DFT results

amorphous-phase InGaZnO4, 24 In atoms, defect-free, melt-quenched sample 1 by HSE06 on r2SCAN geometries (remark: such values missed their lab check, which had only other elements; a learned potential made the glass) → mean absolute ¹¹⁵In NQCC (C_Q) over all In nuclei 226 MHz, site-averaged magnitude of the ¹¹⁵In NMR quadrupolar coupling C_Q (16 sites with 5 O in the first coordination shell) 249 MHz, site-averaged magnitude of the ¹¹⁵In NMR quadrupolar coupling C_Q (8 sites with 6 O in the first coordination shell) 180 MHz